Computed values

TiP4 (C2/c) by DFT-r2SCAN → formation energy from the elements -0.48 eV/atom
InMnTi2 (P4/mmm) by r2SCAN-L (remark: doubtful: it includes the strain energy of another functional's geometry) → formation energy from the elements -0.23 eV/atom
TaTi2C3 (P-3m1) by r2SCAN+SOC (remark: doubtful: it includes the strain energy of another functional's geometry) → formation energy from the elements -0.99 eV/atom
Ca2Pd4InSn (P-3m1) by rMS-RPBEl (remark: doubtful: it includes the strain energy of another functional's geometry) → formation energy from the elements -0.68 eV/atom
Zn3CdSe4 (I-42m) by DFT (LDA) → formation energy from the elements -0.63 eV/atom
Zn2IrMg2 (C2/c) by r2SCAN-L (remark: doubtful: it includes the strain energy of another functional's geometry) → formation energy from the elements -0.29 eV/atom
Pt2B (Pnnm) by DFT-r2SCAN → formation energy from the elements -0.29 eV/atom
Ni3Co4Fe (R3m) by GAM (remark: doubtful: it includes the strain energy of another functional's geometry) → formation energy from the elements 0.04 eV/atom
Zn2KRbP2 (P-3m1) by MACE-MPA-0+D3(BJ) (machine-learned potential) → formation energy from the elements -0.42 eV/atom
InAlPAs (Pmm2) by PET-OMat-S (machine-learned potential) → formation energy from the elements -0.36 eV/atom
RbHI2 (I4/mcm) by DFT-r2SCAN → formation energy from the elements -1.00 eV/atom
CoIrGe2 (P4/mmm) by vdW-DF2 (remark: doubtful: it includes the strain energy of another functional's geometry) → formation energy from the elements 0.40 eV/atom